With r²SCAN-D4/SMD//B3LYP-D4 with no outer waters, we obtain for the aqueous conversion of [Au(C10H13N2O8)(OH)]³⁻ (linear, singlet, ligand bound by 1 carboxyl O, protonated at amine N) to [Au(C10H12N2O8)]³⁻ (linear, singlet, ligand bound by 2 carboxyl O) (balanced by liquid water; ligand, in any protonation state: ethylenediaminetetraacetate) (remark: not checked against measurements) a standard free energy change ΔG° at 25 °C of 14.3 kJ/mol.
With LC-ωPBE-D3(BJ)/SMD//B3LYP-D4 with no outer waters, we obtain for the aqueous conversion of [Cu(HO2)(H2O2)(O2)(H2O)] (square planar, triplet, ligand bound by 2 O and 1 OH, protonated at O ×2 and coordinated O) to [Cu(HO2)(H2O2)(O2)(H2O)] (square pyramidal, triplet, ligand bound by 3 O and 1 OH, protonated at O ×2 and coordinated O) (ligand, in any protonation state: peroxide) (remark: not checked against measurements; a ligand is largely a radical, so the oxidation state is only formal) a standard free energy change ΔG° at 25 °C of -13.1 kJ/mol.
Calculations on the aqueous conversion of [Bi(C2H4NO2)2(H2O)3]⁺ (roughly pentagonal bipyramidal, singlet, ligand bound by 2 amine N and 2 carboxyl O) to [Bi(C2H4NO2)2(H2O)2]⁺ (octahedral, singlet, ligand bound by 2 amine N and 2 carboxyl O) (balanced by liquid water; ligand, in any protonation state: glycinate) with r²SCAN-D4/SMD//B3LYP-D4 with no outer waters (remark: not checked against measurements) yield a standard free energy change ΔG° at 25 °C of -2.7 kJ/mol.
With ωB97M-V/SMD//B3LYP-D4 with no outer waters, we obtain for the aqueous conversion of [Cu(C6H8N3O2)(H2O)4]⁺ (octahedral, doublet, ligand bound by 1 amine N and 1 ring N, protonated at ring N) to [Cu(C6H8N3O2)(H2O)2]⁺ (square pyramidal, doublet, ligand bound by 1 amine N, 1 carboxyl O and 1 ring N, protonated at ring N) (balanced by liquid water; ligand, in any protonation state: L-histidinate) (remark: not checked against measurements) a standard free energy change ΔG° at 25 °C of -8.8 kJ/mol.
Calculations on the aqueous conversion of [Ba(C2H4O7P2)(H2O)4]²⁻ (capped trigonal prismatic, singlet, ligand bound by 3 phosphoryl O, protonated at alcohol O) to [Ba(C2H4O7P2)(H2O)6]²⁻ (square antiprismatic, singlet, ligand bound by 2 phosphoryl O, protonated at alcohol O) (balanced by liquid water; ligand, in any protonation state: 1-hydroxyethane-1,1-diphosphonate) with ωB97M-V/SMD//B3LYP-D4 with 12 explicit outer waters and a learned potential's vibrations (remark: not checked against measurements; unsure by about 10 kJ/mol) yield a standard free energy change ΔG° at 25 °C of 8.0 kJ/mol.
With r²SCAN-D4/SMD//B3LYP-D4 with no outer waters, we obtain for the aqueous conversion of [ScCl2(OH)(H2O)3] (distorted octahedral, singlet) to [ScCl2(OH)(H2O)4] (pentagonal bipyramidal, singlet) (balanced by liquid water) (remark: not checked against measurements) a standard free energy change ΔG° at 25 °C of 27.0 kJ/mol.
Calculations on the aqueous conversion of [La(C2H4NO2)2(H2O)5]⁺ (capped square antiprismatic, singlet, ligand bound by 2 amine N and 2 carboxyl O) to [La(C2H4NO2)2(H2O)4]⁺ (dodecahedral, singlet, ligand bound by 2 amine N and 2 carboxyl O) (balanced by liquid water; ligand, in any protonation state: glycinate) with r²SCAN-D4/SMD//B3LYP-D4 with no outer waters (remark: not checked against measurements) yield a standard free energy change ΔG° at 25 °C of 2.7 kJ/mol.
Calculations on the aqueous conversion of [Cu(CN)2(H2O)]⁻ (T-shaped, singlet, ligand bound by 2 C) to [Cu(CN)2]⁻ (linear, singlet, ligand bound by 2 C) (balanced by liquid water; ligand, in any protonation state: cyanide) with LC-ωPBE-D3(BJ)/SMD//B3LYP-D4 with no outer waters (remark: not checked against measurements) yield a standard free energy change ΔG° at 25 °C of -7.1 kJ/mol.